Computed values

compound & symmetry & system & method & result \\
\hline
MgCo2Ge2 & I4/mmm & - & DFT-r2SCAN & principal component of the electric field gradient at the magnesium site -0.69 ×10²¹ V/m²; η$_Q$(Mg) 0.00; magnitude of e²qQ/h at the Mg site 3.34 MHz; highest pure quadrupole resonance frequency of magnesium 1.00 MHz; principal component of the electric field gradient at the cobalt site -1.46 ×10²¹ V/m²; η$_Q$(Co) 0.00 \\
orthorhombic Ti$_5$Ru$_6$As & Immm, orthorhombic & 99Ru Mössbauer spectroscopy & DFT-r2SCAN & site-averaged isomer shift δ$_{IS}$ (rel. to Ru metal) -0.16 mm/s \\